First-principles data

formula; symmetry; functional; remark; Debye temperature from elastic constants [K]
Ir5Pt; Cmmm; HSE12s; -; 427.0
CaCu2Sn2; C2/m; DFT-PBEsol; -; 263.1
CsRbTl2Hg2S4; P2; PET-OMAD-S (machine-learned potential); -; 94.51
PbH2CdO2Cl2; P3m1; DFT-PBEsol; -; 194.1
BaHfAs2O8; C2/m; DFT-PBEsol; -; 327.3
Mg2SrO3; P-3m1; DFT-r2SCAN; -; 622.8
SnSi2Ge3; Cm; PET-OMAD-S (machine-learned potential); -; 318.2
CsRbLiBi; P2_1/m; SevenNet-l3i5+D3(BJ) (machine-learned potential); doubtful: it relaxed to a cell whose proportions differ from the given one's by over 8%; 121.2
MnInCd; Pmmm; PET-OMat-S (machine-learned potential); -; 294.9
AlScGe2O7; C2; DFT-PBEsol; -; 444.7
As4O7; P-1; DFT-HSE06; -; 294.1
ZrGaIn2; I4/mmm; DFT-HSE06; -; 346.1
CdHfZn; I4mm; DFT-PBEsol; -; 262.8
ScAgGa; Imm2; DFT-HSE06; -; 353.8
In3Al2P5; Imm2; GFN1-xTB (tight binding); -; 321.4
K2PdS2; Cmc2_1; PET-OMAD-S (machine-learned potential); -; 237.1